| Formula | Symmetry | Case | Theory | Remark | Result |
|---|---|---|---|---|---|
| HCO on Ni-terminated δ-Ni2Si(100), axes b < a < c | - | - | rev-vdW-DF2 | - | Bader net charge Q_ads -0.37 e; adsorption-induced work function shift Δφ for a surface area of 1.05 nm² per adsorbate -0.06 eV; highest harmonic vibrational frequency of the adsorbate 2770 cm^-1 |
| tBuNH2 adsorbed on hydroxylated monoclinic HfO2(-111), with 2.3 terminal OH and 2.3 bridging OH per nm² | - | coverage 0.76 per nm², intact | r2SCAN+rVV10 | - | length of the shortest adsorbate-to-surface N-Hf bond 2.41 Å; shortest hydrogen bond donated by the adsorbate's N-H group, H···O distance 1.88 Å; maximum change in C–N bond length upon adsorption 0.024 Å; maximum change in N–H bond length upon adsorption 0.014 Å |
| Hf in place of one Si atom in the top plane of the Ni/Si-terminated NiSi(111) surface | - | axes b < a < c | rev-vdW-DF2 | this method missed its lab check on pure metals | Hf-for-Si substitution energy vs. solid hafnium and silicon 0.08 eV; segregation energy ΔE_seg referenced to a like site 4.9 Å beneath the surface (negative values favour this site) -0.44 eV |
| the reaction Zn(C2H5)* + IrF6* → Zn(C2H5)F* + IrF5* on Ir(111) | - | - | harmonic transition-state theory on RPBE//rev-vdW-DF2 | a lower minimum lies just before the saddle | log10 of the site-normalized forward rate constant in s⁻¹ at unit coverages, 200 °C 2.6; log10 of the site-normalized forward rate constant in s⁻¹ at unit coverages, 300 °C 4.4; log10 of the site-normalized forward rate constant in s⁻¹ at unit coverages, 400 °C 5.7 |
| amorphous indium gallium zinc oxide (In:Ga:Zn = 1:3:6 in atomic ratio) with interstitial oxygen | - | mean over sites, Fermi level at the conduction band minimum, against ½O2 | HSE06 (relaxed in HSE06) | a learned potential made the glass; not checked against measurements, and a related check on crystals missed | E_form, charge state 0 0.94 eV; E_form, charge state -1 0.18 eV; E_form, charge state -2 -1.46 eV |
| unsupported (100) thin film of fluorite-structured CeO2 (Fm-3m) with 6 cation layers | - | bare | one-shot HSE06 on r2SCAN+rVV10 orbitals and geometries | not checked against measurements; the k-mesh can miss a band edge | ionization energy averaged over both surfaces 7.77 eV |
| amorphous HfO2 film on amorphous InGa3Zn2O8 | - | In atom (bonded to 3 O at 2.11 to 2.24 Å and 1 Zn at 2.76 Å; 1.6 Å from the defect's centre; 1.4 Å into the amorphous InGa3Zn2O8 from the interface) at an O vacancy (charge 0; 2.5 Å into the amorphous InGa3Zn2O8 from the interface) in a stack | HSE06 ΔSCF | atoms' shifts narrowly missed their lab check; one small model of the interface | In 3d BE shift (reference: mean peak position inside the amorphous InGa3Zn2O8, defect absent) -0.18 eV |
| La,F-codoped t-HfO2 (P42/nmc) with 3.12% La on the cation sublattice and 1.56% F on the anion sublattice | - | stress-free, one quasi-random Hf31LaO63F cell | HSE06 on r2SCAN+rVV10 geometries | not checked against measurements | highest occupied state relative to that of the ferroelectric Pca2_1 phase (anion alignment) -0.11 eV; CBM position referenced to the CBM of the polar Pca21 phase, using anion alignment 0.05 eV |
| Si(110):H (one H atop each top-layer Si atom) at an added H coverage of 6.4 per nm² | - | 1.25 nm² cell | r2SCAN+rVV10 | a rebuilt layer, which a real surface needn't reach | mean net Bader charge before modification, lifted surface Si atoms bonded to 3 added H atoms 0.67 e; mean Bader charge of lifted surface Si bonded to 3 H from the added atoms, after modification 2.07 e; ⟨d_Si–Si⟩ of intact back bonds prior to surface modification (lifted surface Si bearing 3 added H) 2.344 Å; avg. d(Si–Si) of intact backbonds after modification (lifted surface Si bound to 3 added H) 2.344 Å |
| the reaction NH2* → NH* + H* on Ru(0001) precovered with 5.9 NH per nm² | - | 1.02 nm² cell | harmonic transition-state theory on rev-vdW-DF2 | this method missed its lab check on clean surfaces' barriers; counts from the reactant's rearranged layer | log10(k_rev/s⁻¹) at 300 °C, per site at unit coverages 1.7 |
| a-SiO2 slab with 4.1 surface OH per nm² | - | reaction [C4H9O3P]H* + Ru(EtCp)(dmpd) → [C4H9O3P]Ru(EtCp)* + Hdmpd (Ru(EtCp)(dmpd) = (2,4-dimethylpentadienyl)(ethylcyclopentadienyl)ruthenium) at a full inhibitor layer of butylphosphonic acid (bound by BuPO3H2 + OH* → PC4H10O3* + H2O; 3.4 per nm²), 1.45 nm² cell | HSE06-D3(BJ)//r2SCAN+rVV10 | not checked against measurements; one patch of a glass that a learned potential made; the slab has a lower form | reaction energy with the products still adsorbed, referenced to the separated reactants -0.20 eV |
| an isolated pair of neutral Si and In atoms | - | lowest electronic state found, head-on collision, by centre-of-mass energy | scalar-relativistic CCSD(T) | not checked against measurements | classical turning point at 1000 eV 0.544 Å; classical turning point at 3000 eV 0.3692 Å |
| reactant complex of the gas-phase reaction Hf(CH3)2Cp2 + HOSiH2OSiH2OH → Hf(OSiH2OSiH2OH)(CH3)Cp2 + CH4 | - | singlet; path: proton relay through the neighboring OH; second reactant: a molecular model of a pair of neighbouring silanols; surface modeled: silica | r2SCAN-D4//ωB97X-D3(BJ) | not checked against measurements | enthalpy relative to the separated reactants at 298 K -27.4 kJ/mol |
| Rh vacancy on Si-terminated B20 RhSi(111) | - | ideal cut, lowest-energy termination | r²SCAN | not checked against measurements; a lower path may exist; this ideal face wouldn't be stable in equilibrium | attempt frequency (Vineyard) 870 THz; modulus of the imaginary vibrational frequency at the saddle point 2.4 THz |
| (Al_Hf, V_O) defect pair at the 180° domain wall parallel to (010) in the polar orthorhombic Pca2₁ phase of HfO2 | - | with the tetragonal pattern reversed and the polar layers in register, which is locally Pbca, charge +1, defect at (0, 0, 0) and (0.25, -0.25, -0.25) of the non-polar parent's cell, 3-fold O site, one defect per 53 Å² of wall | HSE06 on r2SCAN+rVV10 geometries | not checked against measurements; uncorrected for its images' field, which can attract the wall | defect–domain-wall binding energy (positive = attractive) -0.005 eV; absolute energy difference between the two domains 0.735 eV |
| 3C-SiC (F-43m) with Ga on 3.7% of the Si sites (1.8×10²¹ cm⁻³) | - | periodic array of neutral dopants, at the undoped r2SCAN lattice, no spin-orbit coupling | TASK on r2SCAN geometries | not checked against measurements | ΔEV on doping (host-core aligned) 0.205 eV; valence-band-edge spectral weight after doping 78 %; VBM weight on Ga 7.0 %; dopant-induced CB edge shift (host-core reference) 0.124 eV; CBM spectral weight 98 %; projection of the CBM state onto Ga 2.5 % |
| TiSi | Pnma | bound O–vacancy pair, with the vacancy on the Ti site,, O next to 1 Si and 2 Ti | PBEsol on rescaled r2SCAN geometries | not checked against measurements | binding energy of interstitial oxygen to the vacancy excluding ZPE (positive for attraction) 1.00 eV; O–vacancy binding energy (relative to interstitial O, positive for attraction, with r2SCAN ZPE correction) 1.01 eV |
| NiSi2(111) surface | Fm-3m | outer planes as cut: Ni/Si/Si/Ni at depths of 0.0/0.8/2.4/3.1 Å | rev-vdW-DF2 | not checked against measurements; in this method the crystal is unstable against its neighbouring phases | surface energy σ (at mid-range chemical potentials) 2.04 J m-2; surface energy σ (Si-poor limit) 2.05 J m-2; surface energy σ (Si-rich limit) 2.03 J m-2 |
| Rh(111) (clean surface) | - | C atom (in C6H18HfN3; bonded to 3 H and N; C-N 1.45 Å) of the adsorbed product of the step Hf(NMe2)4 → Hf(NMe2)3* + NMe2*, coverage 1.01 per nm² | PBEsol ΔSCF on r2SCAN+rVV10 geometries | its lab check passed, but had no case like this; the product may have lower forms; the hole is probably overscreened in this small cell | C 1s binding energy (referenced to the Fermi level, calibrated to one measured line) 285.52 eV |
| gas-phase ion-pair formation e⁻ + ZrMeF3 → ZrF3⁺ + CH3⁻ + e⁻ | - | - | r2SCAN-D4//ωB97X-D3(BJ) | not checked against measurements | thermodynamic threshold (T = 0 K) 10.95 eV |
| a-TiO2 slab with 4.1 surface OH per nm² | - | tricarbonyl(trimethylenemethane)ruthenium adsorbed on a full inhibitor layer of butanethiol (bound by BuSH + OH* → C4H9S* + H2O; 2.7 per nm²), less one molecule per cell,, 1.46 nm² cell | transition-state theory on ωB97M-V//r2SCAN+rVV10 | not checked against measurements; one patch of a glass that a learned potential made; with estimated vibrations | Arrhenius desorption activation energy of the intact molecule at 250 °C 0.56 eV; common logarithm of k_des in s⁻¹ for the molecularly adsorbed species leaving intact at 150 °C 10.8; common logarithm of k_des in s⁻¹ for the molecularly adsorbed species leaving intact at 250 °C 12.1; common logarithm of k_des in s⁻¹ for the molecularly adsorbed species leaving intact at 350 °C 13.0 |
| gaseous Ga(acac) | - | acac: acetylacetonato | PBE0-D3(BJ) | - | r(Ga-O) between the central atom and the ligand 2.034 Å; central Ga atomic charge from intrinsic atomic orbitals 0.42 e; net Bader charge on the Ga center 0.74 e |
| a-InGaZnO4 model prepared by cooling at 270 K/ps | - | O atom (bonded to 2 In and 2 Zn at 1.96 to 2.20 Å), defect-free, quenched sample 6 | r²SCAN | such values missed their lab check; a learned potential made the glass | ¹⁷O quadrupole coupling constant (C_Q) 3.43 MHz; asymmetry parameter of the nuclear quadrupole interaction 0.75 |
| lacunar spinel Nb4GaS8 | - | r2SCAN structure | HSE06 + Boltzmann transport with a constant mean free path | the same calculation in r2SCAN missed its lab check | initial slope dρ_H/dB of the ordinary Hall resistivity at 295 K (negative if electron-like) -9.41 ×10⁻¹⁰ m³/C |